Simulation summary

- GaNTi2, (11-20)-oriented film, roughly 9 angstroms thick, using the ordered phase's crystallographic axes, outermost titanium atoms replaced by zirconium: GGA-PBEsol near-Fermi-level density of states (DOS, window half-width ≈ 0.2 eV) 0.572 states/eV per atom, electron spin polarization in an energy window around EF 4.46 %, largest atomic spin magnetic moment 0.027 μ_B